BaBi2F8(100) slab (C2/m, no. 12), outermost layer 2 F, subsurface F, from the bulk band edges | DFT-HSE06 | conduction band minimum below the vacuum level: 2.4 eV
Cd2SeTe(01-18) slab (R3m, no. 160), outermost layer Cd2SeTe, subsurface Cd2SeTe, from the bulk band edges | r²SCAN+rVV10 | conduction band minimum below the vacuum level: 4.9 eV